DFT results

Ga3Ag4 (I4mm, #107)
functional: BEEF-vdW
remark: doubtful
DOS near E_F (about ±0.2 eV): 0.392 states/eV per atom

NiAg8 (I4/mmm, #139)
functional: PBEsol+DMFT
calculated band gap: 0.00 eV